{"formula": "MoSi7C8", "sg": "I-4m2, tetragonal", "case": "point defect B_{Si} (site 1 of 2), 1 in every 14 substituted", "xc": "DFT-PBEsol", "average DOS within approximately ±0.4 eV of the Fermi level [states/eV per atom]": 0.195, "near-EF spin polarization [%]": 4.18, "total spin magnetic moment of the cell [Bohr magnetons]": 2.317, "max. atomic spin moment ms [Bohr magnetons]": 0.574}
{"formula": "FeRh4Si2", "sg": "R-3m", "xc": "rMS-RPBEl", "average DOS within approximately ±0.2 eV of the Fermi level [states/eV per atom]": 0.250, "near-EF spin polarization [%]": 34.95, "max. atomic spin moment ms [Bohr magnetons]": 3.157}
{"formula": "Ga2S2Te", "sg": "I41md, tetragonal", "case": "point defect Nb_{Ga}, 1 in every 16 substituted", "xc": "DFT-r2SCAN", "calculated max. energy gap near EF [eV]": 1.036, "calculated HOMO-LUMO gap [eV]": 1.036}
{"formula": "In7As2Sb5", "sg": "C2/m, monoclinic", "case": "point defect Sn_{As}, 1 in every 6 substituted", "xc": "DFT-r2SCAN", "lattice parameter a [angstrom]": 7.244, "b lattice parameter [angstrom]": 4.209, "c [angstrom]": 24.86, "average distance from the impurity site to the 6 nearest atoms [angstrom]": 3.037, "per-atom volume change ΔV/V0 [%]": 1.018}